DFT results

[HISS] Ga on Hf's site near the interface of amorphous HfO2 on amorphous InGaZn4O7, 1.0 Å into the amorphous HfO2 from interface 1, at a site bonded to 7 O (remark: one site in one model; includes a wider rearrangement of the stack; involves a charge at which the stack's own anions bond to each other; not converged with the cell's size; the same calculation in HSE06 missed its lab check): effective correlation energy U_eff at charge state 0 = -2.02 eV
[TASK] near-interface hydrogen interstitial in a-SiO2/ML-MoS2, 0.4 Å into the monolayer MoS2 from interface 1, bonded to 1 O at charge +1, bonded to 1 S at charge -1 (remark: one site in one model; includes a wider rearrangement of the stack; its depth differs with its charge; the same calculation in HSE06 missed its lab check): effective correlation energy U_eff at charge state 0 = 0.36 eV
[TASK] hydrogen interstitial near the heterointerface of an amorphous Y2O3 film on amorphous SiO2, 5.6 Å into the amorphous Y2O3 from interface 2, bonded to 1 O + 1 Y at charge +1, bonded to 4 Y at charge -2 (remark: one site in one model; the H stays a proton, with its electrons on the stack's own atoms; its depth differs with its charge; the same calculation in HSE06 missed its lab check): effective correlation energy U_eff at charge state 0 = -2.51 eV, effective correlation energy U_eff at charge state -1 = 4.21 eV
[r2SCAN meta-GGA] a Si vacancy near the interface of SiO2 on 4H-SiC(11-20), 6.8 Å into the 4H-SiC from interface 1, at a site bonded to 4 C (remark: one site in one model; the defect moves or rebonds away from this site; the same calculation in HSE06 missed its lab check): effective correlation energy U_eff at charge state +1 = 0.91 eV, effective correlation energy U_eff at charge state 0 = -0.52 eV, effective correlation energy U_eff at charge state -1 = 0.89 eV
[r2SCAN meta-GGA] nitrogen vacancy near the Si3N4/GaN(1-100) interface, 1.6 Å into the GaN from interface 2, at a site bonded to 4 Ga (remark: one site in one model; a charge may be bound only by the small cell; the same calculation in HSE06 missed its lab check): effective correlation energy U_eff at charge state -2 = 0.09 eV
[HSE06 hybrid DFT] vacant Ga site near the interface of pseudomorphic Al0.25Ga0.75N on GaN(0001), 4.2 Å into the GaN from interface 2, the N face, (000-1), of GaN against Al0.25Ga0.75N, at a site bonded to 4 N (remark: one site in one model; this method missed its lab check): effective correlation energy U_eff at charge state -1 = 0.42 eV, effective correlation energy U_eff at charge state -2 = 0.42 eV
[HSE06 hybrid DFT] V_O near the a-SiO2/β-Ga2O3(-201) interface, 1.7 Å into the β-Ga2O3 from interface 2, at a site bonded to 3 Ga (remark: one site in one model; a nearby site is lower; a lower state of another sort isn't counted; includes a wider rearrangement of the stack; not converged with the cell's size; this method missed its lab check): effective correlation energy U_eff at charge state +1 = -0.12 eV
[HSE06 hybrid DFT] interstitial oxygen close to the interface of m-HfO2(001) with amorphous SiO2, 5.5 Å into the amorphous SiO2 from interface 1, bonded to 1 O at charge +2, bonded to 2 Si at charge -2 (remark: one site in one model; includes a wider rearrangement of the stack; the defect moves or rebonds away from this site; not converged with the cell's size; its depth differs with its charge; this method missed its lab check): effective correlation energy U_eff at charge state -1 = -2.81 eV
[HSE06 hybrid DFT] interstitial O near the interface of amorphous La2O3 on amorphous SiO2, 4.4 Å into the amorphous La2O3 from interface 1, bonded to 2 La + 1 Si at charge +2, bonded to 2 La + 1 Si at charge -2 (remark: one site in one model; includes a wider rearrangement of the stack; the defect moves or rebonds away from this site; its depth differs with its charge; this method missed its lab check): effective correlation energy U_eff at charge state -1 = -1.35 eV
[HSE06 hybrid DFT] near-interface N_O in an a-Al2O3/a-InGa3Zn2O8 stack, 1.2 Å into the amorphous Al2O3 from interface 1, at a site bonded to 2 Al + 1 Ga (remark: one site in one model; includes a wider rearrangement of the stack; not converged with the cell's size; an unsure charge correction; this method missed its lab check): effective correlation energy U_eff at charge state +4 = 0.74 eV, effective correlation energy U_eff at charge state +3 = -0.72 eV
[r2SCAN meta-GGA] vacant Ga site near the interface of pseudomorphic Al0.5Ga0.5N on GaN(0001), 1.0 Å into the Al0.5Ga0.5N from interface 2, the N face, (000-1), of GaN against Al0.5Ga0.5N, at a site bonded to 4 N (remark: one site in one model; the defect moves or rebonds away from this site; the same calculation in HSE06 missed its lab check): effective correlation energy U_eff at charge state +3 = 0.87 eV
[HSE06 hybrid DFT] In dangling-bond defect (two In–As back bonds, one In–O) in the interfacial region of HfO2 on In-terminated InAs(001), 0.2 Å into the InAs from interface 1, the upper cation-terminated (001) face of InAs against HfO2 (remark: one site in one model; this method failed its lab check on Si and SiC): effective correlation energy U_eff at charge state 0 = -0.02 eV
[r2SCAN meta-GGA] Al vacancy near the Si3N4/Al0.25Ga0.75N interface, polar faces of Al0.25Ga0.75N, 5.8 Å into the Al0.25Ga0.75N from interface 1, the metal face, (0001), of Al0.25Ga0.75N against Si3N4, at a site bonded to 4 N (remark: one site in one model; the same calculation in HSE06 missed its lab check): effective correlation energy U_eff at charge state -1 = 0.36 eV, effective correlation energy U_eff at charge state -2 = 0.40 eV
[TASK] interstitial-type N defect near the boundary of a SiO2 layer on Si3N4, 1.1 Å into the amorphous SiO2 from interface 2, bonded to 1 N + 1 Si at charge +1, bonded to 3 Si at charge -3 (remark: one site in one model; includes a wider rearrangement of the stack; the defect moves or rebonds away from this site; not converged with the cell's size; an unsure charge correction; the same calculation in HSE06 missed its lab check): effective correlation energy U_eff at charge state -2 = -0.74 eV
[r2SCAN meta-GGA] interstitial O near the interface of SiO2 on Si0.5Ge0.5(001) strained to Si, 1.7 Å into the Si0.5Ge0.5 from interface 1, bonded to 2 Si at charge 0, bonded to 3 Si at charge -2 (remark: one site in one model; its depth differs with its charge; the same calculation in HSE06 missed its lab check): effective correlation energy U_eff at charge state -1 = -3.71 eV
[HSE06 hybrid DFT] interstitial Si near the interface of HfO2/SiO2 on Si(001), 2.6 Å into the amorphous SiO2 from interface 1, the upper (001) face of Si against SiO2, bonded to 2 O at charge +2, bonded to 1 O + 2 Si at charge -2 (remark: one site in one model; includes a wider rearrangement of the stack; the defect moves or rebonds away from this site; this method missed its lab check): effective correlation energy U_eff at charge state 0 = 1.87 eV
[HSE06 hybrid DFT] interstitial In near the a-SiO2/a-InGaZnO4 interface in structure model 2, 0.6 Å into the amorphous SiO2 from interface 1, bonded to 6 O at charge +3, bonded to 6 O at charge +1 (remark: one site in one model; includes a wider rearrangement of the stack; not converged with the cell's size; this method missed its lab check): effective correlation energy U_eff at charge state +2 = -1.30 eV
[TASK] interstitial O near the interface of amorphous HfO2 on amorphous Al2O3, 4.4 Å into the amorphous HfO2 from interface 2, bonded to 1 Hf + 2 O at charge +2, bonded to 3 Hf at charge -2 (remark: one site in one model; not converged with the cell's size; the same calculation in HSE06 missed its lab check): effective correlation energy U_eff at charge state 0 = 0.99 eV, effective correlation energy U_eff at charge state -1 = -0.90 eV
[r2SCAN meta-GGA] W on Si's site near the interface of SiO2 on Si(001) (model 3), 1.4 Å into the amorphous SiO2 from interface 2, at a site bonded to 4 O (remark: one site in one model; includes a wider rearrangement of the stack; the same calculation in HSE06 missed its lab check): effective correlation energy U_eff at charge state 0 = 1.52 eV
[TASK] C vacancy (V_C) near the Al2O3/4H-SiC(0001) interface, 5.9 Å into the 4H-SiC from interface 2, the C face, (000-1), of 4H-SiC against Al2O3, at a site bonded to 4 Si (remark: one site in one model; the same calculation in HSE06 missed its lab check): effective correlation energy U_eff at charge state +1 = 0.08 eV, effective correlation energy U_eff at charge state 0 = 1.20 eV, effective correlation energy U_eff at charge state -1 = -0.20 eV
[HSE06 hybrid DFT] near-interface Ga_Hf in an a-HfO2/a-InGa3Zn2O8 stack, 1.9 Å into the amorphous HfO2 from interface 1, at a site bonded to 6 O (remark: one site in one model; involves a charge at which the stack's own anions bond to each other; not converged with the cell's size; this method missed its lab check): effective correlation energy U_eff at charge state 0 = -0.66 eV
[HSE06 hybrid DFT] interstitial H near the interface of Al2O3 on Al0.25Ga0.75N(0001), 4.6 Å into the amorphous Al2O3 from interface 2, the N face, (000-1), of Al0.25Ga0.75N against Al2O3, bonded to 1 O at charge +1, bonded to 1 Al at charge -1 (remark: one site in one model; its depth differs with its charge; this method missed its lab check): effective correlation energy U_eff at charge state 0 = -3.48 eV
[HISS] O_i in a-In-Ga-Zn-O (In:Ga:Zn = 2:1:2), at a site where it rests at charge 0 as a peroxide ion, with O bonded to Zn at 2.00 Å, In at 2.14 Å, and O bonded to Zn at 1.93 Å, In at 2.27 Å (remark: a learned potential made the glass; not checked against measurements, and a related check on crystals missed; a single hole may be bound too weakly; one site in one model; includes a lasting rearrangement of the glass): correlation energy U including structural relaxation = -0.66 eV
[TASK] S_O near the amorphous HfO2/MoS2 monolayer heterointerface, 0.9 Å into the amorphous HfO2 from interface 2, at a site bonded to 3 Hf (remark: one site in one model; a nearby site is lower; a lower state of another sort isn't counted; includes a wider rearrangement of the stack; the same calculation in HSE06 missed its lab check): effective correlation energy U_eff at charge state +1 = -1.29 eV
[HSE06 hybrid DFT] oxygen interstitial near the heterointerface of an amorphous Hf0.5Zr0.5O2 film on amorphous SiO2, 5.8 Å into the amorphous Hf0.5Zr0.5O2 from interface 2, bonded to 2 O at charge +2, bonded to 1 Hf + 2 Zr at charge -2 (remark: one site in one model; its depth differs with its charge; this method missed its lab check): effective correlation energy U_eff at charge state +1 = -0.52 eV, effective correlation energy U_eff at charge state 0 = 1.57 eV
[r2SCAN meta-GGA] vacancy on the Ga site near the interface of HfO2 and GaN (0001), 6.1 Å into the GaN from interface 1, the Ga face, (0001), of GaN against HfO2, at a site bonded to 4 N (remark: one site in one model; a broken-symmetry spin state; the same calculation in HSE06 missed its lab check): effective correlation energy U_eff at charge state 0 = 0.85 eV
[r2SCAN meta-GGA] interstitial oxygen in amorphous indium gallium oxide (In:Ga = 1:1), at a site where it rests at charge 0 as a peroxide ion, with O bonded to Ga at 1.90 Å, In at 2.18 Å, In at 2.53 Å, and O bonded to In at 2.13 Å, In at 2.43 Å (remark: a learned potential made the glass; not checked against measurements, and a related check on crystals missed; a single hole may be bound too weakly; one site in one model; a lower form of another sort isn't counted): correlation energy U including structural relaxation = -0.34 eV
[r2SCAN+rVV10] interstitial O near the interface of amorphous Al2O3 on monolayer MoS2, 0.2 Å into the monolayer MoS2 from interface 1, bonded to 1 S at charge 0, bonded to 1 Al + 1 S at charge -2 (remark: one site in one model; includes a wider rearrangement of the stack; the defect moves or rebonds away from this site; not converged with the cell's size; the same calculation in HSE06 missed its lab check): effective correlation energy U_eff at charge state -1 = -0.08 eV
[HSE06 hybrid DFT] O_i near the SiO2/GaN interface, both polar faces of GaN, 3.0 Å into the GaN from interface 1, the Ga face, (0001), of GaN against SiO2, bonded to 4 Ga at charge +2, bonded to 3 Ga + 1 N at charge 0 (remark: one site in one model; includes a wider rearrangement of the stack; the defect moves or rebonds away from this site; this method missed its lab check): effective correlation energy U_eff at charge state +1 = 0.95 eV
[r2SCAN meta-GGA] an O vacancy near the interface of Al2O3/SiO2 on Si(001), 0.9 Å into the amorphous SiO2 from interface 4, the lower (001) face of Si against SiO2, at a site bonded to 2 Si (remark: one site in one model; includes a wider rearrangement of the stack; not converged with the cell's size; the same calculation in HSE06 missed its lab check): effective correlation energy U_eff at charge state +1 = -2.24 eV
[DD-PBE0] O_i in amorphous InGaZnO4 with a low mass density of 4.75 g/cm³, at a site where it rests at charge 0 as a peroxide ion, with O bonded to Ga at 1.90 Å, In at 2.28 Å, and O bonded to Zn at 2.15 Å, In at 2.25 Å, In at 2.26 Å (remark: a learned potential made the glass; not checked against measurements, and a related check on crystals missed; a single hole may be bound too weakly; one site in one model; includes a lasting rearrangement of the glass; a lower form of another sort isn't counted): correlation energy U including structural relaxation = -1.29 eV
[HSE06 hybrid DFT] V_O near the amorphous-Al2O3/ZnO(11-20) interface, 2.3 Å into the amorphous Al2O3 from interface 2, at a site bonded to 3 Al (remark: one site in one model; a nearby site is lower; a lower state of another sort isn't counted; not converged with the cell's size; a lower structure may be missing; this method missed its lab check): effective correlation energy U_eff at charge state +1 = 0.81 eV